When monoclinic barium azide (BaN6) in P2_1/m is calculated with r2SCAN+SOC, the computed VBM–CBM gap is 4.26 eV.